Task: estimate the r²SCAN+rVV10 result for rhombohedral Sb(0001)/cubic BeS(110) (remark: this method failed a lab check: work of separation).
Answer: W_sep 0.199 J/m²

Q: What does r²SCAN+rVV10 give for rock-salt KI(110)/orthorhombic Sb2Se3(100)?
A: The W_sep is 0.191 J/m², the shortest nearest-neighbor distance across the interface is 3.38 Å and the interface dipole barrier is -0.247 eV.

Task: estimate the r²SCAN+rVV10 result for cubic Lu2O3(110)/perovskite GdGaO3(100).
Answer: W_sep 1.99 J/m², shortest nearest-neighbor distance across the interface 2.13 Å and interface dipole barrier -0.802 eV

Task: estimate the r²SCAN+rVV10 result for Fm-3m Al(100) on I23 Bi12SiO20(100) (remark: this method failed a lab check: work of separation).
Answer: W_sep 1.92 J/m²

Q: What does r²SCAN+rVV10 give for columbite MgNb2O6(100)/orthorhombic AlGaN2(100) [wurtzite (11-20)]?
A: The W_sep is 1.76 J/m², the shortest nearest-neighbor distance across the interface is 1.96 Å and the interface dipole barrier is -3.23 eV.

Q: What does r²SCAN+rVV10 give for In2O3(11−20) (corundum structure) covered by Ru(0001) (remark: this method failed a lab check: a work of adhesion's change between two substrates)?
A: The W_sep is 2.09 J/m², the adhesion work (no more than twice the surface energy of the metal) is 2.09 J/m² and the Young's contact angle is 111 deg.

Q: What does r²SCAN+rVV10 give for cubic ScS(100)/perovskite YScO3(100) (remark: this method failed a lab check: work of separation)?
A: The W_sep is 1.22 J/m².

Task: estimate the r²SCAN+rVV10 result for orthorhombic CuSbS2(001)/emplectite BiCuS2(001).
Answer: W_sep 0.756 J/m², shortest nearest-neighbor distance across the interface 2.28 Å and interface dipole barrier 0.256 eV